Computed values

BaRhSbO<sub>6</sub> (P312) by GGA-PBEsol => G<sub>H</sub> 36.03 GPa, Hill-averaged Young's modulus 95.71 GPa, C<sub>11</sub> 187.4 GPa, C<sub>12</sub> 101.6 GPa
Ti (P6/mmm), Al substituting for Ti (14-fold site), 1 in 36 by HSE => substitution energy -0.8 eV